crystal; case; method; remark; energy of the initial state relative to the neutral dangling bond alone and H2O in the gas [eV]
threefold-coordinated Si with two C and one O neighbours near the SiO₂/3C-SiC(001) interface; 0.8 Å into the 3C-SiC from interface 1, total charge 0, reaction: Si• + H2O → Si-OH + H; r2SCAN+rVV10; "one path at one site in one model; the bonds that change differ from those named; not checked against measurements"; -0.54
Ga DB (Sb_2O back-bonded) near Al₂O₃/GaSb(001) with Ga termination; 0.2 Å into the GaSb from interface 1, the upper cation-terminated (001) face of GaSb against Al2O3, total charge 0, reaction: Ga• + H2O → Ga-OH + H; HISS; "one path at one site in one model; the released atom ends up bonded, not free; the reactants have a lower arrangement; not checked against measurements"; 0.22